4H-SiC, pair made of carbon-site chlorine and silicon-site vanadium, ground-state configuration in each charge state by HSE06 (remark: not checked against measurements) -> lowest principal value of the elastic dipole (positive if it expands the crystal) (charge +3, Fermi level at the valence band top) 0.0 eV, middle principal value of the elastic dipole (positive if it expands the crystal) (charge +3, Fermi level at the valence band top) 26.8 eV, highest principal value of the elastic dipole (positive if it expands the crystal) (charge +3, Fermi level at the valence band top) 27.3 eV
wurtzite AlN (P63mc), Sc on Al's site next to a vacancy of N, in its lowest form at each charge by DD-r2SCAN (remark: not checked against measurements) -> lowest principal value of the elastic dipole (positive if it expands the crystal) (charge 0) 1.0 eV, middle principal value of the elastic dipole (positive if it expands the crystal) (charge 0) 7.0 eV, highest principal value of the elastic dipole (positive if it expands the crystal) (charge 0) 12.7 eV
diamond cubic Si, pair made of a substitutional bismuth impurity and a native silicon interstitial, ground-state configuration in each charge state by DD-r2SCAN -> lowest principal value of the elastic dipole (positive if it expands the crystal) (charge -1, Fermi level at the valence band top) 6.7 eV, middle principal value of the elastic dipole (positive if it expands the crystal) (charge -1, Fermi level at the valence band top) 7.2 eV, highest principal value of the elastic dipole (positive if it expands the crystal) (charge -1, Fermi level at the valence band top) 32.5 eV
monoclinic HfO$_{2}$ (P2$_{1}$/c, no. 14), pair made of hafnium-site niobium and a vacant oxygen site, ground-state configuration in each charge state by DD-r2SCAN (remark: not checked against measurements) -> lowest principal value of the elastic dipole (positive if it expands the crystal) (charge +1, Fermi level at the valence band top) -8.3 eV, middle principal value of the elastic dipole (positive if it expands the crystal) (charge +1, Fermi level at the valence band top) -5.7 eV, highest principal value of the elastic dipole (positive if it expands the crystal) (charge +1, Fermi level at the valence band top) -2.0 eV
β-Ga$_{2}$O$_{3}$, pair made of oxygen-site sulfur and oxygen-site sulfur, ground-state configuration in each charge state by HSE06 (remark: the pair may not be bound; not checked against measurements) -> lowest principal value of the elastic dipole (positive if it expands the crystal) (charge 0) 18.6 eV, middle principal value of the elastic dipole (positive if it expands the crystal) (charge 0) 24.3 eV, highest principal value of the elastic dipole (positive if it expands the crystal) (charge 0) 35.5 eV
wurtzite GaN (P63mc), As on N's site next to Mg on Ga's site, in its lowest form at each charge by HSE06 (remark: the pair may not be bound; not checked against measurements) -> lowest principal value of the elastic dipole (positive if it expands the crystal) (charge -1, Fermi level at the valence band top) 22.6 eV, middle principal value of the elastic dipole (positive if it expands the crystal) (charge -1, Fermi level at the valence band top) 24.4 eV, highest principal value of the elastic dipole (positive if it expands the crystal) (charge -1, Fermi level at the valence band top) 24.4 eV
beta-Si3N4 (P63/m), P on Si's site next to Ti on Si's site, in its lowest form at each charge by DD-r2SCAN (remark: not checked against measurements) -> lowest principal value of the elastic dipole (positive if it expands the crystal) (charge +1, Fermi level at the valence band top) 2.5 eV, middle principal value of the elastic dipole (positive if it expands the crystal) (charge +1, Fermi level at the valence band top) 5.6 eV, highest principal value of the elastic dipole (positive if it expands the crystal) (charge +1, Fermi level at the valence band top) 10.5 eV
cubic BN, platinum interstitial, at the global minimum of its migration energy profile by HSE06 (remark: not checked against measurements) -> lowest principal value of the elastic dipole (positive if it expands the crystal) (charge 0) 47.5 eV, middle principal value of the elastic dipole (positive if it expands the crystal) (charge 0) 49.9 eV, highest principal value of the elastic dipole (positive if it expands the crystal) (charge 0) 81.8 eV
HfZrO4 (Pc), Y on Zr's site next to a vacancy of O, an ordered alloy, in its lowest form at each charge by HSE06 (remark: the supercell may bias an open shell's anisotropy; not checked against measurements) -> lowest principal value of the elastic dipole (positive if it expands the crystal) (charge 0) 3.4 eV, middle principal value of the elastic dipole (positive if it expands the crystal) (charge 0) 4.5 eV, highest principal value of the elastic dipole (positive if it expands the crystal) (charge 0) 7.4 eV
zinc-blende GaAs (F$\bar{4}$3m, no. 216), pair made of an arsenic-on-gallium antisite and gallium-site copper, ground-state configuration in each charge state by r²SCAN -> lowest principal value of the elastic dipole (positive if it expands the crystal) (charge 0) -0.8 eV, middle principal value of the elastic dipole (positive if it expands the crystal) (charge 0) -0.7 eV, highest principal value of the elastic dipole (positive if it expands the crystal) (charge 0) -0.5 eV
CuAu-I ordered In$_{0.5}$Ga$_{0.5}$As, pair made of gallium-site zinc and a vacant arsenic site, ordered alloy, ground-state structure in each charge state by HSE06 (remark: not checked against measurements) -> lowest principal value of the elastic dipole (positive if it expands the crystal) (charge 0) -11.8 eV, middle principal value of the elastic dipole (positive if it expands the crystal) (charge 0) -2.9 eV, highest principal value of the elastic dipole (positive if it expands the crystal) (charge 0) 1.5 eV
zinc-blende ZnTe, pair made of a vacant zinc site and the hydrogen interstitial, ground-state configuration in each charge state by HSE06 (remark: not checked against measurements) -> lowest principal value of the elastic dipole (positive if it expands the crystal) (charge -1, Fermi level at the valence band top) -3.2 eV, middle principal value of the elastic dipole (positive if it expands the crystal) (charge -1, Fermi level at the valence band top) -1.7 eV, highest principal value of the elastic dipole (positive if it expands the crystal) (charge -1, Fermi level at the valence band top) -1.7 eV
α-Ge, pair made of a substitutional phosphorus impurity and a vacancy, ground-state configuration in each charge state by r²SCAN -> lowest principal value of the elastic dipole (positive if it expands the crystal) (charge 0) -18.9 eV, middle principal value of the elastic dipole (positive if it expands the crystal) (charge 0) -9.5 eV, highest principal value of the elastic dipole (positive if it expands the crystal) (charge 0) 1.3 eV
α-Al$_{2}$O$_{3}$ (R$\bar{3}$c, no. 167), pair made of oxygen-site carbon and aluminum-site zinc, ground-state configuration in each charge state by HSE06 (remark: the supercell may bias an open shell's anisotropy; not checked against measurements) -> lowest principal value of the elastic dipole (positive if it expands the crystal) (charge +2, Fermi level at the valence band top) 6.0 eV, middle principal value of the elastic dipole (positive if it expands the crystal) (charge +2, Fermi level at the valence band top) 21.2 eV, highest principal value of the elastic dipole (positive if it expands the crystal) (charge +2, Fermi level at the valence band top) 25.6 eV
quartz (SiO$_{2}$) (P3$_{2}$21, no. 154), pair made of silicon-site tin and a native oxygen interstitial, ground-state configuration in each charge state by DD-r2SCAN (remark: the supercell may bias an open shell's anisotropy; not checked against measurements) -> lowest principal value of the elastic dipole (positive if it expands the crystal) (charge +2, Fermi level at the valence band top) -1.5 eV, middle principal value of the elastic dipole (positive if it expands the crystal) (charge +2, Fermi level at the valence band top) 5.5 eV, highest principal value of the elastic dipole (positive if it expands the crystal) (charge +2, Fermi level at the valence band top) 8.5 eV
monoclinic ZrO$_{2}$, pair made of oxygen-site fluorine and zirconium-site germanium, ground-state configuration in each charge state by r²SCAN (remark: not checked against measurements) -> lowest principal value of the elastic dipole (positive if it expands the crystal) (charge +1, Fermi level at the valence band top) -7.4 eV, middle principal value of the elastic dipole (positive if it expands the crystal) (charge +1, Fermi level at the valence band top) -5.9 eV, highest principal value of the elastic dipole (positive if it expands the crystal) (charge +1, Fermi level at the valence band top) 5.4 eV